Computed values

* a-Ga2O3, O atom (of a hydroxyl; neighbours Ga at 1.85 Å (which has 4 O), Ga at 1.93 Å (5 O); H at 1.021 Å; 1.02 Å from the defect) at interstitial H (charge +1; as a hydroxyl; nearest metals Ga at 2.3 Å, Ga at 2.3 Å, Ga at 2.5 Å, Ga at 2.5 Å and Ga at 3.1 Å): HSE06 on r2SCAN geometries (remark: such values missed their lab check; a learned potential made the glass) ¹⁷O NMR quadrupolar coupling parameter C_Q 6.01 MHz, quadrupole asymmetry parameter η 0.44
* amorphous Ga-Zn oxide (Ga:Zn = 1:2), O atom (bonded to 3 Ga; 2.60 Å from the defect) at an O vacancy (charge 0; the missing O was bonded to 1 Ga and 2 Zn; nearest metals Ga at 1.5 Å, Zn at 1.5 Å, Zn at 2.1 Å, Ga at 3.2 Å and Zn at 3.4 Å): DFT-r2SCAN (remark: such values missed their lab check; a learned potential made the glass) ¹⁷O NMR quadrupolar coupling parameter C_Q 5.74 MHz, quadrupole asymmetry parameter η 0.24
* amorphous phase of In-Ga-Zn-O with 1:3:2 cation stoichiometry, O atom (bonded to 2 Ga and 1 Zn at 1.82 to 1.95 Å), defect-free, quenched sample 8: DFT-r2SCAN (remark: such values missed their lab check; a learned potential made the glass) ¹⁷O NMR quadrupolar coupling parameter C_Q 4.54 MHz, quadrupole asymmetry parameter η 0.76
* indium gallium oxide (amorphous, 3 In per 1 Ga), O atom (bonded to 3 In; 2.82 Å from the defect) at an O vacancy holding one H (charge +1; as H on metal; the missing O was bonded to 4 In; nearest metals In at 2.0 Å, In at 2.2 Å, In at 2.4 Å, In at 2.6 Å and In at 3.3 Å): DFT-r2SCAN (remark: such values missed their lab check; a learned potential made the glass) ¹⁷O NMR quadrupolar coupling parameter C_Q 5.40 MHz, quadrupole asymmetry parameter η 0.15
* amorphous In-Ga-Zn oxide (In:Ga:Zn = 2:1:3), O atom (bonded to 3 In and 1 Zn; 3.37 Å from the defect) at an O vacancy (charge +2; the missing O was bonded to 2 In and 1 Zn; nearest metals In at 2.3 Å, In at 2.5 Å, Zn at 2.8 Å, Ga at 2.9 Å and Ga at 3.0 Å): LAK on r2SCAN geometries (remark: such values missed their lab check; a learned potential made the glass) ¹⁷O NMR quadrupolar coupling parameter C_Q -2.98 MHz
* amorphous In-Ga-Zn oxide (In:Ga:Zn = 1:2:1), O atom (bonded to 1 In, 1 Ga and 1 Zn; 3.58 Å from the defect) at interstitial H (charge -1; as a hydroxyl; nearest metals Zn at 2.3 Å, Ga at 2.6 Å, In at 2.7 Å, In at 2.7 Å and In at 2.8 Å): HSE06 on r2SCAN geometries (remark: such values missed their lab check; a learned potential made the glass; metals trap two of the electrons, and in HSE06 such forms are almost never as stable as charge +1; includes a lasting rearrangement of the glass) ¹⁷O NMR quadrupolar coupling parameter C_Q 2.80 MHz
* amorphous phase of In-Ga-Zn-O with 1:1:4 cation stoichiometry, O atom (bonded to 1 In and 3 Zn; 3.43 Å from the defect) at an O vacancy holding one H (charge -1; as H on metal; the missing O was bonded to 1 Ga and 2 Zn; nearest metals Ga at 1.6 Å, Zn at 1.7 Å, Zn at 2.3 Å, Zn at 3.1 Å and Zn at 3.2 Å): LAK on r2SCAN geometries (remark: such values missed their lab check; a learned potential made the glass; metals trap two of the electrons, and in HSE06 such forms are almost never as stable as charge +1) ¹⁷O NMR quadrupolar coupling parameter C_Q 3.44 MHz
* indium zinc oxide (amorphous, 1 In per 5 Zn), O atom (bonded to 1 In and 3 Zn; 2.82 Å from the defect) at two interstitial H from a split H2 (charge 0; as one H on metal and a hydroxyl; the metals nearest to either H are Zn at 1.7 Å, Zn at 1.7 Å, Zn at 2.3 Å, Zn at 2.4 Å and Zn at 2.6 Å): DFT-r2SCAN (remark: such values missed their lab check; a learned potential made the glass) ¹⁷O NMR quadrupolar coupling parameter C_Q 1.50 MHz, quadrupole asymmetry parameter η 0.61
* indium gallium oxide (amorphous, 2 In per 1 Ga), O atom (bonded to 2 In and 1 Ga at 1.84 to 2.10 Å), defect-free, quenched sample 7: DFT-r2SCAN (remark: such values missed their lab check; a learned potential made the glass) ¹⁷O NMR quadrupolar coupling parameter C_Q 5.50 MHz, quadrupole asymmetry parameter η 0.32
* indium zinc oxide (amorphous, 5 In per 1 Zn), O atom (bonded to 2 In and 2 Zn; 2.48 Å from the defect) at interstitial H (charge -1; as H on metal; nearest metals In at 1.9 Å, In at 2.0 Å, In at 2.9 Å, Zn at 3.1 Å and Zn at 3.4 Å): LAK on r2SCAN geometries (remark: such values missed their lab check; a learned potential made the glass; usually not the lowest form at this charge) ¹⁷O NMR quadrupolar coupling parameter C_Q 2.38 MHz
* indium gallium oxide (amorphous, 1 In per 5 Ga), O atom (bonded to 1 In and 2 Ga; 3.20 Å from the defect) at interstitial H (charge -1; as a hydroxyl; nearest metals Ga at 2.6 Å, Ga at 2.7 Å, Ga at 2.8 Å, Ga at 2.9 Å and Ga at 3.0 Å): HSE06 on r2SCAN geometries (remark: such values missed their lab check; a learned potential made the glass; metals trap two of the electrons, and in HSE06 such forms are almost never as stable as charge +1; includes a lasting rearrangement of the glass) ¹⁷O NMR quadrupolar coupling parameter C_Q 6.26 MHz
* indium gallium oxide (amorphous, 1 In per 1 Ga), O atom (bonded to 3 Ga; 2.73 Å from the defect) at interstitial H (charge +1; as a hydroxyl; nearest metals Ga at 2.5 Å, In at 2.6 Å, In at 2.9 Å, Ga at 3.1 Å and Ga at 3.2 Å): LAK on r2SCAN geometries (remark: such values missed their lab check; a learned potential made the glass) ¹⁷O NMR quadrupolar coupling parameter C_Q 3.66 MHz
* indium gallium oxide (amorphous, 1 In per 2 Ga), O atom (bonded to 1 In and 1 Ga; to 1 In and 2 Ga without the defect; 3.61 Å from the defect) at an O vacancy (charge +2; the missing O was bonded to 1 In and 2 Ga; nearest metals Ga at 2.1 Å, Ga at 2.2 Å, In at 2.9 Å, In at 3.3 Å and Ga at 3.4 Å): LAK on r2SCAN geometries (remark: such values missed their lab check; a learned potential made the glass) ¹⁷O NMR quadrupolar coupling parameter C_Q 4.64 MHz
* amorphous phase of In-Ga-Zn-O with 5:1:3 cation stoichiometry, O atom (bonded to 2 In and 2 Zn at 1.97 to 2.20 Å), defect-free, quenched sample 6: HSE06 on r2SCAN geometries (remark: such values missed their lab check; a learned potential made the glass) ¹⁷O NMR quadrupolar coupling parameter C_Q 2.35 MHz
* amorphous phase of In-Ga-Zn-O with 2:3:1 cation stoichiometry, O atom (bonded to 1 In and 2 Ga; 3.58 Å from the defect) at an O vacancy (charge +2; the missing O was bonded to 3 In; nearest metals In at 2.2 Å, In at 2.4 Å, In at 2.7 Å, Ga at 2.8 Å and Zn at 3.3 Å): LAK on r2SCAN geometries (remark: such values missed their lab check; a learned potential made the glass) ¹⁷O NMR quadrupolar coupling parameter C_Q 3.83 MHz
* indium zinc oxide (amorphous, 2 In per 1 Zn), O atom (bonded to 1 In and 2 Zn; 3.69 Å from the defect) at an O vacancy (charge +2; the missing O was bonded to 3 In; nearest metals In at 2.3 Å, In at 2.7 Å, In at 2.8 Å, Zn at 2.9 Å and Zn at 3.0 Å): DFT-r2SCAN (remark: such values missed their lab check; a learned potential made the glass; includes a lasting rearrangement of the glass) ¹⁷O NMR quadrupolar coupling parameter C_Q -2.35 MHz, quadrupole asymmetry parameter η 0.37
* indium zinc oxide (amorphous, 1 In per 3 Zn), O atom (bonded to 2 In and 2 Zn; 3.67 Å from the defect) at interstitial H (charge -1; as H on metal; nearest metals Zn at 1.6 Å, Zn at 1.7 Å, Zn at 2.7 Å, In at 2.9 Å and Zn at 3.2 Å): LAK on r2SCAN geometries (remark: such values missed their lab check; a learned potential made the glass; usually not the lowest form at this charge; includes a lasting rearrangement of the glass) ¹⁷O NMR quadrupolar coupling parameter C_Q 1.44 MHz
* amorphous phase of In-Ga-Zn-O with 3:1:1 cation stoichiometry, O atom (bonded to 2 In and 2 Ga; to 2 In and 1 Ga without the defect; 3.44 Å from the defect) at interstitial H (charge +1; as a hydroxyl; nearest metals Zn at 2.3 Å, In at 2.6 Å, In at 2.6 Å, In at 2.6 Å and In at 3.0 Å): DFT-r2SCAN (remark: such values missed their lab check; a learned potential made the glass; the structure isn't a minimum in HSE06; includes a lasting rearrangement of the glass) ¹⁷O NMR quadrupolar coupling parameter C_Q -3.84 MHz, quadrupole asymmetry parameter η 0.77
* gallium zinc oxide (amorphous, 2 Ga per 1 Zn), O atom (bonded to 3 Ga and 1 Zn at 1.85 to 2.34 Å), defect-free, quenched sample 5: HSE06 on r2SCAN geometries (remark: such values missed their lab check; a learned potential made the glass) ¹⁷O NMR quadrupolar coupling parameter C_Q 3.43 MHz
* amorphous phase of In-Ga-Zn-O with 3:2:1 cation stoichiometry, O atom (bonded to 1 In and 2 Ga; to 2 In and 2 Ga without the defect; 2.40 Å from the defect) at an O vacancy (charge +2; the missing O was bonded to 3 In and 1 Ga; nearest metals In at 2.3 Å, In at 2.4 Å, Ga at 2.4 Å, In at 2.5 Å and Ga at 3.7 Å): LAK on r2SCAN geometries (remark: such values missed their lab check; a learned potential made the glass) ¹⁷O NMR quadrupolar coupling parameter C_Q 3.62 MHz
* amorphous phase of In-Ga-Zn-O with 1:4:1 cation stoichiometry, O atom (bonded to 1 In and 2 Ga; 3.94 Å from the defect) at interstitial H (charge +1; as a hydroxyl; nearest metals Zn at 2.4 Å, Ga at 2.5 Å, Ga at 2.5 Å, In at 2.7 Å and In at 2.8 Å): DFT-r2SCAN (remark: such values missed their lab check; a learned potential made the glass) ¹⁷O NMR quadrupolar coupling parameter C_Q 6.25 MHz, quadrupole asymmetry parameter η 0.08
* indium zinc oxide (amorphous, 1 In per 2 Zn), O atom (bonded to 2 In and 2 Zn at 2.01 to 2.24 Å), defect-free, quenched sample 3: HSE06 on r2SCAN geometries (remark: such values missed their lab check; a learned potential made the glass) ¹⁷O NMR quadrupolar coupling parameter C_Q -1.45 MHz
* gallium zinc oxide (amorphous, 1 Ga per 5 Zn), O atom (bonded to 3 Zn; to 4 Zn without the defect; 3.50 Å from the defect) at an O vacancy (charge +2; the missing O was bonded to 1 Ga and 3 Zn; nearest metals Zn at 2.0 Å, Zn at 2.4 Å, Zn at 2.6 Å, Ga at 2.6 Å and Zn at 3.0 Å): LAK on r2SCAN geometries (remark: such values missed their lab check; a learned potential made the glass) ¹⁷O NMR quadrupolar coupling parameter C_Q 4.37 MHz
* amorphous InGaZnO4, O atom (bonded to 1 In and 2 Zn; 3.78 Å from the defect) at an O vacancy holding one H (charge -1; as H on metal; the missing O was bonded to 2 Ga and 1 Zn; nearest metals Ga at 1.5 Å, Ga at 1.5 Å, Zn at 2.0 Å, Zn at 3.8 Å and In at 3.8 Å): LAK on r2SCAN geometries (remark: such values missed their lab check; a learned potential made the glass; metals trap two of the electrons, and in HSE06 such forms are almost never as stable as charge +1) ¹⁷O NMR quadrupolar coupling parameter C_Q 4.65 MHz
* gallium zinc oxide (amorphous, 5 Ga per 1 Zn), O atom (bonded to 3 Ga; 3.19 Å from the defect) at interstitial H (charge +1; as a hydroxyl; nearest metals Ga at 2.3 Å, Ga at 2.4 Å, Ga at 2.6 Å, Zn at 2.6 Å and Ga at 3.1 Å): HSE06 on r2SCAN geometries (remark: such values missed their lab check; a learned potential made the glass) ¹⁷O NMR quadrupolar coupling parameter C_Q 6.91 MHz
* amorphous phase of In-Ga-Zn-O with 1:3:6 cation stoichiometry, O atom (bonded to 1 Ga and 3 Zn; 2.76 Å from the defect) at an O vacancy holding one H (charge -1; as H on metal; the missing O was bonded to 1 In, 1 Ga and 2 Zn; nearest metals Zn at 1.6 Å, Zn at 1.8 Å, Ga at 2.2 Å, In at 2.3 Å and Zn at 2.6 Å): HSE06 on r2SCAN geometries (remark: such values missed their lab check; a learned potential made the glass; it may ionize in a larger cell; metals trap two of the electrons, and in HSE06 such forms are almost never as stable as charge +1) ¹⁷O NMR quadrupolar coupling parameter C_Q -3.32 MHz